First-principles data

single H2O inserted into amorphous In-Ga-Zn oxide (4:1:1 cation ratio) as an intact molecule or an OH pair, at a site beside a void where it rests at charge 0 as two hydroxyls, with O bonded to In at 2.06 Å, In at 2.18 Å, and O bonded to Zn at 1.98 Å, In at 2.10 Å; r²SCAN (remark: a learned potential made the glass; not checked against measurements, and a related check on crystals missed; one site in one model; includes a lasting rearrangement of the glass); reaction energy for dissociation of the molecule into two hydroxyls -1.10 eV
T-phase (P4mm) KNbO₃ (001) layer between two grounded Pd (001) contacts, 16 cation planes thick, ending in NbO2 below and KO above, fcc Pd strained to fit the film, abrupt single-domain model, polarized toward the top interface; LDA on r2SCAN+rVV10 geometries (remark: not checked against measurements; carriers spilled into the film in r2SCAN+rVV10, so barriers and fields reflect a pinned band edge, not the interface); out-of-plane electric field Ez inside the film (negative if antiparallel to P) 1.6 MV/cm
NH₂/NH-terminated amorphous Si₃N₄ (4.3 NH₂/nm², 4.3 NH/nm²), reaction N-H* + Mo(PhEt)2 → N-Mo(PhEt)(PhEt·H)* (Mo(PhEt)2 = bis(ethylbenzene)molybdenum), 1.16 nm² cell, gas at 10 Pa; transition-state theory on HSE06-D3(BJ)//r2SCAN+rVV10 (remark: r2SCAN+rVV10 missed its lab check on sticking probabilities; a lower path may exist; crowded by its periodic images; its edge-sharing tetrahedra may be unusually reactive; one patch of a glass that a learned potential made; the slab has a lower form; with estimated vibrations); lg(k/s⁻¹) for the reaction starting from the adsorbed state, 250 °C -8.3
charge-compensated La/Ga co-doped polar orthorhombic Hf₀.₅Zr₀.₅O₂ (Pca2_1) with La on 6.25% and Ga on 6.25% of cation sites and vacancies on 3.12% of O sites, stress-free, one quasi-random Hf14Zr14La2Ga2O62 cell, uniform polarization reversal with the polar and spacer layers swapping roles; HSE06 on r2SCAN+rVV10 geometries (remark: not checked against measurements); energy barrier to polarisation reversal, ΔEb 22.9 meV per formula unit
AlN:Zn,O (layered hexagonal, planarity enforced, Zn = 8.33% of cations, O = 8.33% of anions), stress-free, one quasi-random Al44Zn4N44O4 cell; r2SCAN+rVV10; cell volume normalised by the number of cation sites 19.66 Å³; ratio of the c to the a lattice parameter 1.267
the aqueous equilibrium [Sr(H2O)9]²⁺ + C2O4²⁻ ⇌ [Sr(C2O4)(H2O)6] + 3 H2O, ligand, in any protonation state: oxalate; ωB97M-V/SMD//B3LYP-D4 with 12 explicit outer waters (remark: this method missed its lab check; the method's mean absolute error on like measurements is 1.8 log units); log₁₀ K_bind (25 °C) 2.4; standard Gibbs energy of reaction (ΔrG°) at 25 °C -13.7 kJ/mol
wurtzite GaN (space group P63mc), interstitial O; DD-RSH-CAM (remark: a lower state may be missing; this method missed its lab check on levels); PL FWHM (300 K, electron capture, initial charge +1) 0.68 eV
CoSi₂(111) (bare, Si-Co-Si termination), Si atom (bonded to 2 H, and to Co and Si of the surface) of intact adsorbed SiH2, coverage 0.91 per nm²; PBEsol ΔSCF on r2SCAN+rVV10 geometries (remark: not checked against measurements); shift in Si 2p3/2 core ionisation energy (binding energy plus adsorbate-free surface work function) relative to silicon attached to 2 H in SiH₂ gas -3.84 eV